Calculated properties

formula & symmetry & system & functional & result \\
\hline
chalcopyrite cadmium tin diarsenide & I-42d, tetragonal & - & N12 & lowest ω$_{opt}$(Γ) (< 0 if imaginary) 43.41 cm⁻¹ \\
tetragonal PdNiSn$_4$ & P4/mmm, tetragonal & pressure: 6 GPa & DFT (PBEsol) & lowest ω$_{opt}$(Γ) (< 0 if imaginary) 82.63 cm⁻¹ \\
Sc2AuO2 & I4/mmm & - & DFT (PBEsol) & lowest ω$_{opt}$(Γ) (< 0 if imaginary) 65.96 cm⁻¹; phonon-limited in-plane resistivity ρ$_{ab}$ at 300 K 16.97 uOhm cm; c-axis resistivity due to electron-phonon scattering at 300 K 1457 uOhm cm; λ$_{ep}$ 0.448; electronic mean free path at T = 300 K 8.946 nm \\
cubic BaSrCuAg & F-43m, cubic & - & DFT (PBEsol) & lowest ω$_{opt}$(Γ) (< 0 if imaginary) 54.84 cm⁻¹; λ$_{ep}$ 0.478; electronic mean free path at T = 300 K 5.049 nm \\